compound, space group, system, lab value, theory, remark, result
O2Si, "I-42d, tetragonal", "Au_{Si} center, 1 out of 16", undoped O2Si (phase not stated): band gap 9.0 eV (indirect), LDA, -, calculated widest gap near the Fermi level 2.505 eV; calculated gap between filled and empty levels 0.000 eV
CaNiO3, R-3c, "(11-20) surface, 10.6 Å film", -, HSE06, -, calculated smallest direct gap 0.874 eV
ruthenium iridium oxide RuIrO4, "I4_1md, tetragonal", -, -, r2SCAN, -, volume 10.5 Å³/atom
Ca4MgIn3 intermetallic, "R-3m, rhombohedral", "Ag_{Mg} center, 1 out of 4", -, r2SCAN+SOC, -, density of states within about 0.4 eV of the Fermi level 0.475 states/eV per atom
SrPt2Zn4 intermetallic, "P4_2/mnm, tetragonal", -, -, HISS, -, calculated band gap 0.00 eV
barium platinum indium oxide Ba2PtInO6, "Fm-3m, cubic", "P_{O} center, 1 out of 24", -, HSE06, -, density of states within about 0.4 eV of the Fermi level 0.413 states/eV per atom
IrAsTe, P213, "(001) surface, 12.3 Å film", -, mBEEF, doubtful: it includes the strain energy of another functional's geometry, surface energy 1.11 J/m2
VMoTaO6, P-421m, "(100) surface, 9.5 Å film", -, PBEsol, -, density of states within about 0.2 eV of the Fermi level 0.404 states/eV per atom